Formula, Space group, Case, Functional, Remark, CBM depth below vacuum [eV]
ScNbCo2Sb2, Pmn21, "(110) surface, 11.3 Å film", DFT-PBEsol, -, 3.8
KNaTeBr6, P312, "(11-20) surface, 11.0 Å film", DFT-r2SCAN, -, 5.2
AsP3, Cm, "2D slab, 3 layers", HSE06+D3(BJ), doubtful, 4.8
Sn2SiGe3(100), I-4m2, "4.2 Å film, hydrogen-capped", DFT-r2SCAN, -, 3.5